* Sn₂TiGeSe₈ (space group P-4), In substitutional on Sn, substituted fraction x = 1/4: PBEsol0 (remark: doubtful) M_tot per cell 0.500 Bohr magnetons, maximum local spin moment 0.082 Bohr magnetons
* CoCl₂ (cobaltous chloride), Li substitutional on Co in a sheet, doped with 14.3% lithium: LDA (VWN) M_tot per cell 19 Bohr magnetons, maximum local spin moment 2.511 Bohr magnetons
* GaAl5N6 (space group R3), neutral Al vacancy (site 3 of 3), 48-atom cell: PBE M_tot per cell 3.001 Bohr magnetons, maximum local spin moment 0.426 Bohr magnetons
* orthorhombic magnesium silicon nitride (space group Pna2₁), neutral Mg-site vacancy, 32-site supercell: LAK M_tot per cell 2 Bohr magnetons, maximum local spin moment 0.500 Bohr magnetons